Q: What does scalar-relativistic ωB97M-V give for an isolated neutral S–Re atom pair (lowest electronic state found, head-on collision, by centre-of-mass energy) (remark: not checked against measurements)?
A: The distance of closest approach at 300 eV is 0.819 Å, the distance of closest approach at 1000 eV is 0.583 Å and the distance of closest approach at 3000 eV is 0.412 Å.

Q: What does scalar-relativistic ωB97M-V give for an isolated pair of neutral P and Ni atoms (lowest electronic state found, head-on collision, by centre-of-mass energy) (remark: not checked against measurements)?
A: The distance of closest approach at 1 eV is 1.563 Å, the distance of closest approach at 3 eV is 1.481 Å, the distance of closest approach at 10 eV is 1.319 Å, the distance of closest approach at 30 eV is 1.111 Å, the distance of closest approach at 100 eV is 0.877 Å and the distance of closest approach at 300 eV is 0.682 Å.

Q: What does scalar-relativistic PBE0 give for an isolated neutral Lu–Bi atom pair (lowest electronic state found, head-on collision, by centre-of-mass energy) (remark: not checked against measurements; lacks spin-orbit coupling, which matters here)?
A: The distance of closest approach at 1 eV is 2.150 Å, the distance of closest approach at 3 eV is 2.048 Å, the distance of closest approach at 10 eV is 1.844 Å, the distance of closest approach at 30 eV is 1.592 Å and the distance of closest approach at 100 eV is 1.292 Å.

Task: estimate the scalar-relativistic ωB97M-V result for an isolated pair of neutral Ti and Bi atoms (lowest electronic state found, head-on collision, by centre-of-mass energy) (remark: not checked against measurements; lacks spin-orbit coupling, which matters here).
Answer: distance of closest approach at 1 eV 2.102 Å, distance of closest approach at 3 eV 1.969 Å, distance of closest approach at 10 eV 1.745 Å, distance of closest approach at 30 eV 1.484 Å and distance of closest approach at 100 eV 1.178 Å

Q: What does scalar-relativistic r2SCAN give for an isolated neutral He–Tc atom pair (lowest electronic state found, head-on collision, by centre-of-mass energy) (remark: not checked against measurements)?
A: The distance of closest approach at 300 eV is 0.4423 Å, the distance of closest approach at 1000 eV is 0.2653 Å and the distance of closest approach at 3000 eV is 0.1491 Å.

Q: What does scalar-relativistic LDA give for an isolated neutral Ti–Cu atom pair (lowest electronic state found, head-on collision, by centre-of-mass energy) (remark: not checked against measurements)?
A: The distance of closest approach at 1 eV is 1.632 Å, the distance of closest approach at 3 eV is 1.537 Å, the distance of closest approach at 10 eV is 1.362 Å, the distance of closest approach at 30 eV is 1.164 Å, the distance of closest approach at 100 eV is 0.926 Å and the distance of closest approach at 300 eV is 0.710 Å.

Task: estimate the scalar-relativistic MP2 result for an isolated neutral Nb–Lu atom pair (lowest electronic state found, head-on collision, by centre-of-mass energy) (remark: not checked against measurements; less sure, as one determinant describes the pair poorly).
Answer: distance of closest approach at 1 eV 1.818 Å

Q: What does scalar-relativistic CCSD(T) give for an isolated neutral B–Te atom pair (lowest electronic state found, head-on collision, by centre-of-mass energy) (remark: not checked against measurements)?
A: The distance of closest approach at 1000 eV is 0.4067 Å and the distance of closest approach at 3000 eV is 0.2562 Å.

Q: What does scalar-relativistic r2SCAN give for an isolated pair of neutral O and Pb atoms (lowest electronic state found, head-on collision, by centre-of-mass energy) (remark: not checked against measurements; lacks spin-orbit coupling, which matters here)?
A: The distance of closest approach at 1 eV is 1.494 Å, the distance of closest approach at 3 eV is 1.451 Å, the distance of closest approach at 10 eV is 1.346 Å, the distance of closest approach at 30 eV is 1.187 Å and the distance of closest approach at 100 eV is 0.950 Å.

Q: What does scalar-relativistic MP2 give for an isolated neutral K–La atom pair (lowest electronic state found, head-on collision, by centre-of-mass energy) (remark: not checked against measurements)?
A: The distance of closest approach at 1000 eV is 0.605 Å.

Q: What does scalar-relativistic Hartree-Fock give for an isolated neutral S–Zn atom pair (lowest electronic state found, head-on collision, by centre-of-mass energy) (remark: not checked against measurements)?
A: The distance of closest approach at 1000 eV is 0.4884 Å and the distance of closest approach at 3000 eV is 0.3252 Å.

Task: estimate the scalar-relativistic r2SCAN result for an isolated neutral F–Sn atom pair (lowest electronic state found, head-on collision, by centre-of-mass energy) (remark: not checked against measurements).
Answer: distance of closest approach at 1 eV 1.470 Å, distance of closest approach at 3 eV 1.425 Å, distance of closest approach at 10 eV 1.319 Å, distance of closest approach at 30 eV 1.163 Å, distance of closest approach at 100 eV 0.934 Å and distance of closest approach at 300 eV 0.699 Å

Q: What does scalar-relativistic PBE0 give for an isolated neutral H–Mg atom pair (lowest electronic state found, head-on collision, by centre-of-mass energy) (remark: not checked against measurements)?
A: The distance of closest approach at 1 eV is 1.200 Å, the distance of closest approach at 3 eV is 1.079 Å, the distance of closest approach at 10 eV is 0.859 Å, the distance of closest approach at 30 eV is 0.592 Å, the distance of closest approach at 100 eV is 0.3435 Å and the distance of closest approach at 300 eV is 0.2044 Å.

Q: What does scalar-relativistic r2SCAN give for a single gas-phase pair of neutral S atoms (lowest electronic state found, head-on collision, by centre-of-mass energy) (remark: not checked against measurements)?
A: The distance of closest approach at 1 eV is 1.476 Å, the distance of closest approach at 3 eV is 1.431 Å, the distance of closest approach at 10 eV is 1.325 Å, the distance of closest approach at 30 eV is 1.163 Å, the distance of closest approach at 100 eV is 0.918 Å and the distance of closest approach at 300 eV is 0.651 Å.

Task: estimate the scalar-relativistic r2SCAN result for an isolated neutral Na–Kr atom pair (lowest electronic state found, head-on collision, by centre-of-mass energy) (remark: not checked against measurements).
Answer: distance of closest approach at 1000 eV 0.4671 Å and distance of closest approach at 3000 eV 0.3059 Å

Task: estimate the scalar-relativistic r2SCAN result for an isolated neutral Ag–Lu atom pair (lowest electronic state found, head-on collision, by centre-of-mass energy) (remark: not checked against measurements).
Answer: distance of closest approach at 1000 eV 0.718 Å and distance of closest approach at 3000 eV 0.530 Å

Task: estimate the scalar-relativistic ωB97M-V result for an isolated neutral Tc–Tl atom pair (lowest electronic state found, head-on collision, by centre-of-mass energy) (remark: not checked against measurements; lacks spin-orbit coupling, which matters here).
Answer: distance of closest approach at 1 eV 2.151 Å, distance of closest approach at 3 eV 2.019 Å, distance of closest approach at 10 eV 1.804 Å, distance of closest approach at 30 eV 1.547 Å and distance of closest approach at 100 eV 1.246 Å

Task: estimate the scalar-relativistic LDA result for an isolated neutral Ni–Mo atom pair (lowest electronic state found, head-on collision, by centre-of-mass energy) (remark: not checked against measurements).
Answer: distance of closest approach at 1 eV 1.597 Å, distance of closest approach at 3 eV 1.535 Å, distance of closest approach at 10 eV 1.404 Å, distance of closest approach at 30 eV 1.231 Å, distance of closest approach at 100 eV 1.008 Å and distance of closest approach at 300 eV 0.801 Å

Task: estimate the scalar-relativistic MP2 result for an isolated neutral Ag–Cs atom pair (lowest electronic state found, head-on collision, by centre-of-mass energy) (remark: not checked against measurements).
Answer: distance of closest approach at 1 eV 2.207 Å, distance of closest approach at 3 eV 2.042 Å, distance of closest approach at 10 eV 1.786 Å, distance of closest approach at 30 eV 1.525 Å, distance of closest approach at 100 eV 1.238 Å and distance of closest approach at 300 eV 0.993 Å

Task: estimate the scalar-relativistic LDA result for an isolated pair of neutral Fe and Rh atoms (lowest electronic state found, head-on collision, by centre-of-mass energy) (remark: not checked against measurements).
Answer: distance of closest approach at 1000 eV 0.600 Å and distance of closest approach at 3000 eV 0.4232 Å

Q: What does scalar-relativistic MP2 give for an isolated neutral K–Rh atom pair (lowest electronic state found, head-on collision, by centre-of-mass energy) (remark: not checked against measurements; far from CCSD(T), as second order isn't enough)?
A: The distance of closest approach at 1 eV is 1.720 Å, the distance of closest approach at 3 eV is 1.635 Å and the distance of closest approach at 10 eV is 1.474 Å.

Q: What does scalar-relativistic MP2 give for an isolated neutral Ti–Os atom pair (lowest electronic state found, head-on collision, by centre-of-mass energy) (remark: not checked against measurements; lacks spin-orbit coupling, which matters here)?
A: The distance of closest approach at 100 eV is 1.037 Å.

Task: estimate the scalar-relativistic Hartree-Fock result for an isolated neutral F–Hf atom pair (lowest electronic state found, head-on collision, by centre-of-mass energy) (remark: not checked against measurements).
Answer: distance of closest approach at 300 eV 0.691 Å, distance of closest approach at 1000 eV 0.4905 Å and distance of closest approach at 3000 eV 0.3353 Å

Q: What does scalar-relativistic r2SCAN give for an isolated neutral Se–Os atom pair (lowest electronic state found, head-on collision, by centre-of-mass energy) (remark: not checked against measurements)?
A: The distance of closest approach at 300 eV is 0.916 Å, the distance of closest approach at 1000 eV is 0.679 Å and the distance of closest approach at 3000 eV is 0.503 Å.